First-principles data

Calculations on the initial uptake of MoCl5 after the inhibitor aniline (100 Pa; a layer with a one-molecule gap in each cell wherever it stays) on bare NiSi(010), in the setting Pnma, whose b is the shortest axis versus amorphous SiO2 with 4.1 OH per nm² (gas-phase precursor at a pressure of 10 Pa) with transition-state theory on rev-vdW-DF2//r2SCAN+rVV10 (no better than guessing on published processes) (remark: this method missed its lab check on sticking probabilities; first steps on ideal surfaces, not a film's selectivity; one patch of a glass that a learned potential made; the slab has a lower form; this approach missed its lab check on selectivity; uptake on NiSi(010) is rough; uptake on SiO2 may be too low) yield a decimal log of the ratio of uptake rates on NiSi(010) and on SiO2 at 250 °C of 2.0, a decimal log of the ratio of uptake rates on NiSi(010) and on SiO2 at 400 °C of 2.5 and a decimal log of the ratio of uptake rates on NiSi(010) and on SiO2 at 550 °C of 2.8.